First-principles data

C3H6N8 in P-1, at 2 GPa by HLE17 -> computed lowest direct bandgap 4.311 eV
K2SrPbSn2O7 in P3, trigonal by r2SCAN -> enthalpy of formation -1.80 eV/atom
Rb2ZrI3Br3 in R-3m by HSE06 -> atomic volume 41.5 Å3/atom
BeCu2PbSe4 in Ama2, orthorhombic by r2SCAN -> atomic volume 22.5 Å3/atom
HfNiGeSi in P4/nmm, tetragonal by LDA (remark: doubtful: it includes the strain energy of another functional's geometry) -> enthalpy of formation -0.68 eV/atom
Ca2V2N3 in C2/m, monoclinic, lattice fixed to that of Ca2Fe2N3 by PBEsol -> density of states within about 0.2 eV of the Fermi energy 0.332 states/eV per atom
SeO2 in Pmc21, orthorhombic, (100) plane strained biaxially by +0.75% by HSE06+D3 (remark: doubtful: two programs disagree under rev-vdW-DF2) -> shortest O–neighbor distance in the first coordination shell 1.617 angstrom
Fe13Ni in Amm2, orthorhombic, (100) plane strained biaxially by +1.5% by PBEsol (remark: doubtful) -> d_max from Fe to its first coordination shell 2.549 angstrom, strain component in the direction normal to (100) -0.596 %
C6H4S4 in P-1, at 1.5 GPa by PBEsol+D3(BJ) -> hole effective mass (harmonic mean over directions) 1.986 m_e
Lu6Cu2ZnAg3 in I4mm, tetragonal by r2SCAN -> density of states within about 0.4 eV of the Fermi energy 0.572 states/eV per atom, VRH shear modulus G 34.80 GPa, Young's modulus (Voigt–Reuss–Hill average) 91.37 GPa, elastic stiffness coefficient c11 127.9 GPa, elastic stiffness coefficient c12 48.63 GPa, elastic stiffness coefficient c13 66.00 GPa
beta-KrF2 in P42/mnm by DD-RSH-CAM -> computed lowest direct bandgap 8.622 eV
NaNCO in Cmcm, orthorhombic, lattice fixed to that of AgNCO by GW (G0W0@r2SCAN) -> computed lowest direct bandgap 8.534 eV